We ran LAK + Landauer transport on Ni at the (20-21)[1-210] symmetric tilt grain boundary in hcp Ru (substituting for Ru, 1.39 solute atoms per nm²) (remark: the same calculation in r2SCAN missed its lab check on pure metals' clean boundaries; may not be converged) and found that its added area-specific resistance vs. the undoped boundary is 0.031 fΩ m², its area-specific resistance is 0.497 fΩ m², its mean reflection coefficient for electrons is 42.8 % and its ballistic Landauer conductance per unit area is 0.8613 ×10¹⁵ S/m².
We ran PBEsol + Landauer transport on Zn at the Σ11 (113)[1-10] symmetric tilt grain boundary in fcc Al (substituting for Al, 2.52 solute atoms per nm²) (remark: the same calculation in r2SCAN missed its lab check on pure metals' clean boundaries; may not be converged) and found that its added area-specific resistance vs. the undoped boundary is 0.023 fΩ m², its area-specific resistance is 0.313 fΩ m², its mean reflection coefficient for electrons is 32.2 % and its ballistic Landauer conductance per unit area is 1.029 ×10¹⁵ S/m².
When substitutional Zn on Cu sites at the θ-CuAl2 (112)[1-10] symmetric tilt boundary (number of solute atoms per unit GB area = 1.21 nm⁻²) is calculated with PBEsol + Landauer transport (remark: the same calculation in r2SCAN missed its lab check on pure metals' clean boundaries; may include another fault beside the boundary; a lower structure may exist; may not be converged), the added area-specific resistance vs. the undoped boundary is 0.002 fΩ m², the area-specific resistance is 0.518 fΩ m², the mean reflection coefficient for electrons is 34.7 % and the ballistic Landauer conductance per unit area is 0.6706 ×10¹⁵ S/m².
When Ni at the Σ9 (114)[1-10] symmetric tilt grain boundary in bcc W (substituting for W, 4.69 solute atoms per nm²) is calculated with r2SCAN + Landauer transport (remark: this method missed its lab check on pure metals' clean boundaries; the functionals differ widely on the added resistance; may not be converged), the added area-specific resistance vs. the undoped boundary is 0.44 fΩ m², the area-specific resistance is 1.77 fΩ m², the mean reflection coefficient for electrons is 60.6 % and the ballistic Landauer conductance per unit area is 0.3430 ×10¹⁵ S/m².
We ran LAK + Landauer transport on N at the Σ7 (321) symmetric tilt boundary with a [-111] tilt axis in fcc iridium (interstitially segregated, 1.21 solute atoms per square nanometre) (remark: the same calculation in r2SCAN missed its lab check on pure metals' clean boundaries; may not be converged) and found that its added area-specific resistance vs. the undoped boundary is -0.042 fΩ m², its area-specific resistance is 0.775 fΩ m², its mean reflection coefficient for electrons is 60.4 % and its ballistic Landauer conductance per unit area is 0.7799 ×10¹⁵ S/m².
We ran r2SCAN + Landauer transport on the fcc Cu Σ9 (114)[1-10] symmetrical tilt grain boundary containing F (replacing Cu, 3.69 solute atoms per nm²) (remark: this method missed its lab check on pure metals' clean boundaries; a lower structure may exist; the solute changed the boundary's structure; may not be converged) and found that its added area-specific resistance vs. the undoped boundary is 0.283 fΩ m², its area-specific resistance is 0.401 fΩ m², its mean reflection coefficient for electrons is 31.2 % and its ballistic Landauer conductance per unit area is 0.7788 ×10¹⁵ S/m².
We ran LAK + Landauer transport on Ag substituting for Al at the Σ3 (111)[1-10] symmetric tilt grain boundary in CsCl-type NiAl (1.76 solute atoms per nm²) (remark: the same calculation in r2SCAN missed its lab check on pure metals' clean boundaries; may not be converged) and found that its added area-specific resistance vs. the undoped boundary is 0.096 fΩ m², its area-specific resistance is 0.814 fΩ m², its mean reflection coefficient for electrons is 46.7 % and its ballistic Landauer conductance per unit area is 0.5742 ×10¹⁵ S/m².
We ran PBEsol + Landauer transport on Ni at the Σ3 (110) twist grain boundary in bcc Mo (substituting for Mo, 2.37 solute atoms per nm²) (remark: the same calculation in r2SCAN missed its lab check on pure metals' clean boundaries; may not be converged) and found that its added area-specific resistance vs. the undoped boundary is 0.079 fΩ m², its area-specific resistance is 0.820 fΩ m², its mean reflection coefficient for electrons is 49.5 % and its ballistic Landauer conductance per unit area is 0.6043 ×10¹⁵ S/m².
When tantalum incorporated on the silicon sublattice at the [1-10]-axis (112) symmetric tilt grain boundary of C11b-phase MoSi2 (number of solute atoms per unit GB area = 1.22 nm⁻²) is calculated with LAK + Landauer transport (remark: the same calculation in r2SCAN missed its lab check on pure metals' clean boundaries; the functionals differ widely on the added resistance; may not be converged; sensitive to the cell, as the crystal has few channels), the added area-specific resistance vs. the undoped boundary is -1.2 fΩ m², the area-specific resistance is 15.2 fΩ m², the mean reflection coefficient for electrons is 63.8 % and the ballistic Landauer conductance per unit area is 0.04208 ×10¹⁵ S/m².
We ran r2SCAN + Landauer transport on Ti substituting for Al at the Σ7 (321)[-111] symmetric tilt grain boundary in CsCl-type RuAl (1.0 solute atoms per nm²) (remark: this method missed its lab check on pure metals' clean boundaries; the solute hardly binds there; the solute's site lies off the boundary plane; may not be converged) and found that its added area-specific resistance vs. the undoped boundary is 0.15 fΩ m², its area-specific resistance is 1.27 fΩ m², its mean reflection coefficient for electrons is 63.5 % and its ballistic Landauer conductance per unit area is 0.4993 ×10¹⁵ S/m².
We ran PBEsol + Landauer transport on Mn substituting for Co at the Σ5 (310)[001] symmetric tilt grain boundary in fluorite CoSi2 (1.12 solute atoms per nm²) (remark: the same calculation in r2SCAN missed its lab check on pure metals' clean boundaries; a lower structure may exist; what a magnetic solute adds depends strongly on the functional; may not be converged) and found that its added area-specific resistance vs. the undoped boundary is 0.14 fΩ m², its area-specific resistance is 2.37 fΩ m², its mean reflection coefficient for electrons is 65.7 % and its ballistic Landauer conductance per unit area is 0.2771 ×10¹⁵ S/m².
We ran LDA + Landauer transport on the Ni-doped Σ3 (111)[1-10] coherent twin grain boundary of fcc Rh (replacing Rh, 5.33 solute atoms per nm²) (remark: the same calculation in r2SCAN missed its lab check on pure metals' clean boundaries; what a magnetic solute adds depends strongly on the functional; the functionals differ on the solute's moment; may not be converged; its magnetic state is unsure) and found that its added area-specific resistance vs. the undoped boundary is 0.11 fΩ m², its area-specific resistance is 0.188 fΩ m², its mean reflection coefficient for electrons is 29.3 % and its ballistic Landauer conductance per unit area is 1.561 ×10¹⁵ S/m².
When Ru-for-Sc substitution at the Σ11 (113)[1-10] STGB of L1₂-ordered Al3Sc (number of solute atoms per unit GB area = 1.81 nm⁻²) is calculated with LAK + Landauer transport (remark: the same calculation in r2SCAN missed its lab check on pure metals' clean boundaries; may not be converged), the added area-specific resistance vs. the undoped boundary is 0.26 fΩ m², the area-specific resistance is 2.03 fΩ m², the mean reflection coefficient for electrons is 53.7 % and the ballistic Landauer conductance per unit area is 0.2644 ×10¹⁵ S/m².